First-principles data

compound	case	method	remark	isotropic ⁵⁵Mn hyperfine coupling a [MHz]	axial ⁵⁵Mn hyperfine coupling b (A∥ = a + 2b) [MHz]
monoclinic hafnium dioxide	manganese replacing hafnium, charge +2, spin 5/2, about C1 symmetry, nucleus: Mn with 6 O at 1.83 to 2.05 Å, part of the defect and with the most spin	DD-PBE0 on HSE06 geometries	transition-metal guests' couplings missed their lab check; the orbital term is left out, and may be large	-80.0	4.06